WC predicts that BaBi2 (Cmcm, no. 63) has a density of states N(E) averaged over approximately EF ± 0.2 eV of 0.369 states/eV per atom.
GGA-PBEsol predicts that h-FeO3Y (P6_3/mmc, no. 194) (ε_biax = +4.5% in the (0001) plane, all other strains zero) (remark: not the ground state) has a density of states N(E) averaged over approximately EF ± 0.2 eV of 0.521 states/eV per atom, a spin polarization P close to the Fermi level of 19.02 %, a highest spin moment of any atom of 3.306 μ_B, an energy relative to the unstrained structure of 47.19 meV/atom and a ⟨σ∥⟩ (tension positive) of 12.40 GPa.
GGA-PBEsol predicts that Ag2Cu3Se4 (P-43m, no. 215) (-1.6% (001) biaxial strain) (remark: doubtful) has a density of states N(E) averaged over approximately EF ± 0.2 eV of 0.717 states/eV per atom.
WC predicts that N3PW (Amm2, no. 38) (remark: doubtful) has a density of states N(E) averaged over approximately EF ± 0.2 eV of 0.114 states/eV per atom.